Simulation summary

* In₃Ga₂N₅ (space group Imm2): DSH calculated widest gap near the Fermi level 1.298 eV, calculated gap between filled and empty levels 1.298 eV